First-principles data

Within GGA-PBE, the (0001) surface of beta-silicon nitride in P6$_{3}$/m (4.4 Å film) is found to have a surface energy per unit area of 2.8 J m⁻². When Si3N4 (phase not stated) is measured, the mean surface energy is 1.8 J/m² (clean powder).
Within SevenNet-l3i5 (machine-learned potential), the (100) surface of LiCu$_{2}$P$_{2}$ in I4/mmm (7.8 Å film) is found to have a surface energy per unit area of 0.6 J m⁻².
Within GGA-PBE, the (11$\bar{2}$0) surface of AuInTe$_{2}$ in P3m1 (6.9 Å film) is found to have a surface energy per unit area of 0.2 J m⁻².
Within MACE-MPA-0 (machine-learned potential), the (11$\bar{2}$0) surface of HgGeSb$_{2}$ in R3m (4.5 Å film) is found to have a surface energy per unit area of 0.2 J m⁻².
The (11$\bar{2}$0) surface of Li$_{2}$AlGa$_{2}$As in P3m1 (6.4 Å film) was studied in GGA-PBEsol, where its surface energy per unit area equals 0.7 J m⁻².
The (10$\bar{1}$0) surface of hafnium mononitride in P6$_{3}$/mmc (8.2 Å film) was studied in GGA-PBE, where its surface energy per unit area equals 2.1 J m⁻².
Within PET-OMat-S (machine-learned potential), the (0001) surface of Sr$_{3}$GaN$_{3}$ in P6$_{3}$/m (10.7 Å film) is found to have a surface energy per unit area of 0.5 J m⁻².
Within LDA, the (110) surface of CaB6 in Pm-3m (11.7 Å film) (remark: doubtful: it includes the strain energy of another functional's geometry) is found to have a surface energy per unit area of 3.2 J m⁻².